DFT results

With optB88-vdW, we obtain for rhombohedral BiBaO3 (-1.6% [0001] uniaxial strain) an energy relative to the unstrained cell of 1.774 meV/atom and a uniaxial stress, positive in tension of -2.077 GPa. Calculations on LaIn2BiTe4 (P2/m) (+3.6% biaxial strain in the (001) plane, other dimensions held) with SevenNet-l3i5 (machine-learned potential) yield an energy relative to the unstrained cell of 15.50 meV/atom and a mean in-plane stress, positive in tension of 1.746 GPa. Calculations on V2LuLaO8 (I-4m2) (+1% biaxial strain parallel to (001), zero out-of-plane strain) with PBEsol yield an energy relative to the unstrained cell of 2.221 meV/atom and a mean in-plane stress, positive in tension of 2.496 GPa. With r2SCAN, we obtain for Cs2GeF2Cl4 (I4/mmm) (biaxial ε∥ = +3%, (001) plane) an energy relative to the unstrained cell of 2.125 meV/atom and a mean in-plane stress, positive in tension of 0.370 GPa. Calculations on Al3GaPAs3 (Cm) (-1.5% biaxial strain parallel to (010), zero out-of-plane strain) with GFN1-xTB (tight binding) yield an energy relative to the unstrained cell of 4.970 meV/atom and a mean in-plane stress, positive in tension of -2.509 GPa. Calculations on Al2Ga2InAs5 (I-4m2) (-3% [110] uniaxial strain) with r2SCAN yield an energy relative to the unstrained cell of 4.951 meV/atom and a uniaxial stress, positive in tension of -2.137 GPa. Calculations on CuCd2InSe4 (Cm) (-1% biaxial strain in the (010) plane) with r2SCAN yield an energy relative to the unstrained cell of 1.317 meV/atom and a mean in-plane stress, positive in tension of -0.791 GPa. Calculations on CuAu-ordered AlCuSe2 (+0.8% [110] uniaxial strain) with rVV10 yield an energy relative to the unstrained cell of 0.097 meV/atom and a uniaxial stress, positive in tension of 0.179 GPa. With r2SCAN, we obtain for GeSi10C (P3m1) (-0.75% biaxial strain in the (11-20) plane) an energy relative to the unstrained cell of 1.336 meV/atom and a mean in-plane stress, positive in tension of -1.638 GPa. Calculations on AlGa7S8 (P3m1) (+1% [11-20] uniaxial strain, lateral dimensions fixed) with PET-MAD-S 1.6+D3(BJ) (machine-learned potential) yield an energy relative to the unstrained cell of 0.829 meV/atom and a uniaxial stress, positive in tension of 1.198 GPa. With PBEsol, we obtain for Na2KPO3S (Cm) (biaxial ε∥ = -1%, (001) plane) an energy relative to the unstrained cell of 0.502 meV/atom and a mean in-plane stress, positive in tension of -0.496 GPa. With HSE06, we obtain for AlGaNP (P3m1) (-1.5% [11-20] uniaxial strain) an energy relative to the unstrained cell of 1.652 meV/atom and a uniaxial stress, positive in tension of -2.340 GPa. With r2SCAN+rVV10, we obtain for Al5Ga2P4Sb3 (R3m) (biaxial ε∥ = +4.5%, (11-20) plane) an energy relative to the unstrained cell of 43.34 meV/atom and a mean in-plane stress, positive in tension of 6.119 GPa. Calculations on tetragonal SiS2 (I-42d) (-4.5% uniaxial strain along [001]) with r2SCAN yield an energy relative to the unstrained cell of 3.727 meV/atom and a uniaxial stress, positive in tension of -1.162 GPa. Calculations on IrLa6O12 (R-3) (+2.4% [0001] uniaxial strain, lateral dimensions fixed) with MACE-MPA-0+D3(BJ) (machine-learned potential) yield an energy relative to the unstrained cell of 4.939 meV/atom and a uniaxial stress, positive in tension of 3.959 GPa. Calculations on Ba4SeTe3 (Cmmm) (biaxial ε∥ = +1.6%, (001) plane) with r2SCAN yield an energy relative to the unstrained cell of 4.010 meV/atom and a mean in-plane stress, positive in tension of 0.932 GPa.